Computed values

tetragonal BaTiO3 (space group P4mm), interstitial Au by DFT-r2SCAN (remark: the perfect host is probably unstable at 0 K) => Bader charge on Au for defect charge state q = +3 1.05 e, Bader charge on Au for defect charge state q = +1 0.39 e
reaction CH4* → CH3* + H* on Si-terminated PtSi(011) (axes b < a < c) precovered with 3.8 CH3 per nm², A = 1.58 nm² by rev-vdW-DF2 (remark: this method missed its lab check on clean surfaces' barriers) => activation energy from the adsorbed reactant 1.40 eV, Ea,rev (from separately adsorbed products) 2.34 eV, Ea,app (from the gas-phase reactant) 1.23 eV, change in transition-state energy from the clean surface, with both energies relative to the gas 0.14 eV
amorphous HfO2 with 6.7 OH per nm², Cl atom (in Cl5W; bonded to W; Cl-W 2.27 Å; one of 3 alike) of reacted WCl6 (split into Cl5W (on Hf and O) and Cl (on Hf)), coverage 0.84 per nm² by r²SCAN ΔSCF on r²SCAN+rVV10 geometries (remark: not checked against measurements; one small patch, and a learned potential made the glass; other products may be lower) => initial-state contribution to the chlorine 2p3/2 chemical shift from chlorine bonded to tungsten in WCl6 vapour -0.67 eV
Ge–Ge bond oxidation in Ge(GeH3)(OH)F-GeH3 (a germanium cluster model) by H2O2 in aqueous solution, extra explicit H2O: 3, etchant: 1 mol/L, reaction type: multistep oxidation by ωB97M-V/SMD//B3LYP-D4 (remark: this method missed its lab check) => Eel(reactant complex) − Eel(separated reactants) -40.2 kJ mol⁻¹, Eel(TS1) − Eel(separated reactants) for Ge–O bond formation with 2 H transfers 12.4 kJ mol⁻¹, Eel(adduct intermediate) − Eel(separated reactants) 3.0 kJ mol⁻¹, electronic energy of the second transition state relative to the separated reactants (Ge-O forms, Ge-Ge breaks and O-O breaks) 58.5 kJ/mol, relative electronic energy of the product complex (separated reactants set to zero) -420.3 kJ mol⁻¹
Si(100)-(2×1) with the dangling bond of every dimer atom saturated by one Cl, S atom (in Cl2S, which has no bond to the surface; bonded to 2 Cl) of reacted SOCl2 (split into Cl2S (with no bond to the surface) and O (on Si)), areal coverage of 0.85 per square nanometer by HSE06 ΔSCF on r²SCAN+rVV10 geometries (remark: not checked against measurements; other products may be lower; less sure, as electrons probably drifted into a level that the hole pulls down) => S 2p3/2 core-level shift relative to S bonded to O and 2 Cl in gas-phase SOCl2 -4.26 eV
rearranged amorphous SiO2 with OH, then modified by adding 1.4 HCl per nm², recoil ejection of SiCl(OH) from the surface, COM kick to SiCl(OH) along the outward normal, 2 Si-O bonds to slab, group's Si at depth 2.65 Å from topmost atom, A_cell = 1.45 nm², T = 0 K by PBEsol on r²SCAN geometries (remark: not checked against measurements; a learned potential made the glass) => ΔE for removal of neutral SiCl(OH) to infinity (all atoms frozen) 11.00 eV
alpha-Al2O3 (space group R-3c), vanadium substituting for Al, charge q = 0, 2S = 2, direction-averaged by HSE06 (partly with r²SCAN force constants) + T-matrix and Boltzmann transport (remark: the same calculation in r2SCAN missed its lab check; leaves out scattering by the defect's spin or reorientation) => 300 K lattice thermal conductivity at a defect density of 1E17 cm-3 37.3 W m⁻¹ K⁻¹, kL (300 K, defect conc. 1e18 cm⁻³) 37.3 W m⁻¹ K⁻¹, lattice thermal conductivity at 300 K for a defect concentration of 1 × 10¹⁹ cm⁻³ 37.0 W m⁻¹ K⁻¹, lattice contribution to the thermal conductivity at 300 K with 1 × 10²⁰ defects per cm³ 34.6 W m⁻¹ K⁻¹, kL (300 K, defect conc. 1e21 cm⁻³) 24.9 W m⁻¹ K⁻¹
reaction Ru(EtCp)2* → Ru(cyclo[C(CHCH3)CHCHCHCH])(EtCp)* + H* on Al-terminated RuAl(100) precovered with 6.2 CH3 per nm², A = 1.61 nm² by RPBE//rev-vdW-DF2 (remark: it binds differently on the clean surface) => change in transition-state energy from the clean surface, with both energies relative to the gas 1.13 eV
indium gallium oxide (amorphous, 1 In per 5 Ga), Ga atom (bonded to 4 O; 3.64 Å from the defect) at an O vacancy holding one H (charge -1; as H on metal; the missing O was bonded to 1 In and 2 Ga; nearest metals Ga at 1.3 Å, Ga at 2.0 Å, In at 2.2 Å, Ga at 3.5 Å and Ga at 3.6 Å) by HSE06 on r²SCAN geometries (remark: such values missed their lab check; a learned potential made the glass; metals trap two of the electrons, and in HSE06 such forms are almost never as stable as charge +1) => C_Q(⁷¹Ga) -9.2 MHz
InAs (F-43m) with F on 3.12% of the As sites (5.6×10²⁰ cm⁻³), periodic array of neutral dopants, at the undoped r2SCAN+rVV10 lattice, site symmetry mm2 by DFT-r2SCAN (remark: not checked against measurements) => average bond length around F 2.689 Å, shortest bond length around F 2.217 Å, largest first-shell F–neighbor separation 3.162 Å, deviation of the fluorine position from the ideal site 1.24 Å, average first-nearest-neighbor (1NN) distance at the host site prior to substitution 2.634 Å, mean Δa/a0 (free cell) -0.307 %
InGaZnO4, recoiling O atom, layered, Ga/Zn-ordered structure, axes b < a < c, bonded to 2 Ga and 2 Zn, 182-atom cell at 0 K, kicked along [1 -0.3 -0.75], 42° from pointing at a bonded neighbour, on a line that passes 0.3 Å from the O atom 2.6 Å ahead by r²SCAN molecular dynamics => highest kinetic energy reached by any atom except the primary knock-on atom after a recoil of 11.9 eV 3.2 eV, highest kinetic energy reached by any atom except the primary knock-on atom after a recoil of 14.3 eV 3.4 eV, highest kinetic energy reached by any atom except the primary knock-on atom after a recoil of 17.2 eV 2.7 eV, highest kinetic energy reached by any atom except the primary knock-on atom after a recoil of 20.6 eV 5.7 eV
orthorhombic NiSi (space group Pnma), unsupported (001) film with a thickness of 0.84 nm, made, atomic layers: 12, termination: Si on Ni (both faces), unrelaxed first interlayer spacing: 0.59 Å, temperature: 300 K, current direction: [100] by RPBE on rescaled r²SCAN geometries (remark: not checked against measurements; run without spin, though it may be magnetic) => σ/σ_bulk in the constant relaxation time approximation with τ = τ_bulk 0.365
the product complex of the gas-phase protolysis Rh(Me-amd)(CO)2 + CH3SH → Rh(CH3S)(CO)2 + HMe-amd, singlet; HMe-amd: N,N'-dimethylacetamidine, Me-amd: N,N'-dimethylacetamidinate by PBE0-D3(BJ)//ωB97X-D3(BJ) (remark: not checked against measurements) => enthalpy relative to the separated reactants at 298 K -104.4 kJ mol⁻¹
hydroxylated h-La2O3(0001) (10.0 OH nm⁻²), band of the symmetric Hf-O stretch of O bonded to Hf and three La (mixed with the La-O stretch of O bonded to Hf and three La; one mode per cell) at the reacting site after the step O-H* + O-HfCl3* → (O)2HfCl2* + HCl (earlier: HfCl4 binds at O-H and loses Cl as HCl), simulation cell of 1.2 nm² by rev-vdW-DF2 (remark: one of several forms of this termination; the product may have lower forms) => average length of the bonds undergoing the stretching vibration 2.013 Å
InN, C_{In}, charge state +1, off-center C, phonon-carrier scattering neglected, directionally averaged by r²SCAN + T-matrix and Boltzmann transport (remark: this method missed its lab check on dopants that give free carriers; the defect's scattering is probably a little low; rough, as it's largely extrapolated to long waves) => kL (300 K, defect conc. 1e21 cm⁻³) 7.28 W m⁻¹ K⁻¹
amorphous Si2N2O with surface concentrations [NH2] = 1.7 nm⁻², [OH] = 3.4 nm⁻² and [NH] = 3.4 nm⁻², etch step (*O)2Si(OH)2 + H2O(g) → (*O)Si(OH)3 + *OH (H2O breaking the Si-O back bond, with a neighbouring group of the surface as the proton's relay; once the site has reacted with 1 H2O), Si site with initial Si-O bond lengths of 1.60, 1.63, 1.63 and 1.63 Å, cleavage of the 1.63 Å bond, 1.18 nm² surface cell by HSE06-D3(BJ)//r²SCAN+rVV10 (remark: r2SCAN+rVV10 missed its lab check on barriers; its edge-sharing tetrahedra may be unusually reactive; one patch of a glass that a learned potential made; one site of one small amorphous model; the surface is metastable, as it has a lower form) => reaction barrier measured from the adsorbed initial state 1.18 eV, saddle-point energy relative to the separated-reactant asymptote 0.43 eV, back-reaction barrier from an intermediate 0.96 eV, overall barrier height (largest energy of any state relative to any preceding state) 1.18 eV